| formula | symmetry | system | method | result | lab value |
|---|---|---|---|---|---|
| TaIr$_{12}$In$_{3}$B$_{2}$ | Pn$\bar{3}$m, no. 224 | - | DFT-r2SCAN | calculated density 18.21 g cm⁻³; decomposition energy ΔE$_{d}$ (compound minus competing phases) -3 meV per atom; cohesive energy per atom 6.61 eV per atom; density of states at the Fermi energy 0.44 per eV per atom | - |
| GaMo3O6 | R-3 | - | DFT-r2SCAN | calculated density 6.11 g cm⁻³; decomposition energy ΔE$_{d}$ (compound minus competing phases) 73 meV per atom; cohesive energy per atom 5.56 eV per atom | - |
| SrF2 | P-62m | - | DFT-r2SCAN | calculated density 4.78 g cm⁻³; decomposition energy ΔE$_{d}$ (compound minus competing phases) 33 meV per atom; cohesive energy per atom 5.39 eV per atom | SrF2 (Fm-3m): cohesive energy 367.1 kcal/mol; SrF2 (fluorite, Fm-3m): density 4.24 g/cm³ |
| GeMoO$_{4}$ | P2/c, no. 13 | - | DFT-r2SCAN | calculated density 6.42 g cm⁻³; decomposition energy ΔE$_{d}$ (compound minus competing phases) 61 meV per atom; cohesive energy per atom 5.38 eV per atom | - |
| GeSb$_{2}$Se$_{7}$ | P2$_{1}$/c, no. 14 | - | r2SCAN+rVV10 | calculated density 5.04 g cm⁻³; decomposition energy ΔE$_{d}$ (compound minus competing phases) 23 meV per atom; cohesive energy per atom 3.07 eV per atom | - |
| CuMoTe$_{2}$S$_{6}$ | P1, no. 1 | - | r2SCAN+rVV10 | calculated density 4.16 g cm⁻³; decomposition energy ΔE$_{d}$ (compound minus competing phases) 48 meV per atom; cohesive energy per atom 3.67 eV per atom; density of states at the Fermi energy 0.15 per eV per atom | - |
| Co3Ge | Cmcm | - | DFT-r2SCAN | calculated density 9.17 g cm⁻³; decomposition energy ΔE$_{d}$ (compound minus competing phases) 60 meV per atom; cohesive energy per atom 4.51 eV per atom; density of states at the Fermi energy 0.55 per eV per atom | - |
| MnCuZnP2 | P21 | - | r2SCAN+rVV10 | calculated density 5.72 g cm⁻³; decomposition energy ΔE$_{d}$ (compound minus competing phases) 89 meV per atom; cohesive energy per atom 3.54 eV per atom; density of states at the Fermi energy 0.22 per eV per atom | - |
| CoBeSi | P4/nmm, no. 129 | - | DFT-r2SCAN | calculated density 5.14 g cm⁻³; decomposition energy ΔE$_{d}$ (compound minus competing phases) 278 meV per atom; cohesive energy per atom 4.47 eV per atom; density of states at the Fermi energy 0.64 per eV per atom | - |
| AuGaZrO$_{4}$ | C2/m, no. 12 | - | DFT-r2SCAN | calculated density 7.95 g cm⁻³; cohesive energy per atom 5.63 eV per atom | - |
| Zn2CrO4 | Fd-3m | - | r2SCAN+U | calculated density 5.64 g cm⁻³; decomposition energy ΔE$_{d}$ (compound minus competing phases) 134 meV per atom | - |
| Mn$_{3}$Co$_{4}$Ga$_{5}$ | P2/m, no. 10 | - | DFT-r2SCAN | calculated density 8.11 g cm⁻³; decomposition energy ΔE$_{d}$ (compound minus competing phases) 53 meV per atom; cohesive energy per atom 3.75 eV per atom; density of states at the Fermi energy 0.38 per eV per atom | - |
| CrNiSi$_{2}$ | R3, no. 146 | non-spin-polarized | DFT-r2SCAN | calculated density 6.05 g cm⁻³; cohesive energy per atom 4.64 eV per atom; density of states at the Fermi energy 0.574 per eV per atom | - |
| ScGaAl$_{2}$O$_{6}$ | Pna2$_{1}$, no. 33 | - | DFT-r2SCAN | calculated density 4.37 g cm⁻³; decomposition energy ΔE$_{d}$ (compound minus competing phases) 35 meV per atom; cohesive energy per atom 6.22 eV per atom | - |
| NdPd3H4 | C2, #5 | - | r2SCAN+rVV10 | calculated density 9.00 g cm⁻³; decomposition energy ΔE$_{d}$ (compound minus competing phases) 14 meV per atom; density of states at the Fermi energy 0.12 per eV per atom | - |
| iridium(IV) selenide | Pnma, no. 62 | non-spin-polarized | r2SCAN+rVV10 | calculated density 9.90 g cm⁻³; cohesive energy per atom 4.75 eV per atom | - |